formula & space group & system & theory & average distance from each atom to its closest neighbor [Å] & average distance from the Ta site to its first coordination shell [Å] \\
\hline
Ta$_3$GeO$_8$ & #121 & constrained to the Zr$_3$GeO$_8$ lattice & GGA-PBE & 1.982 & 2.123 \\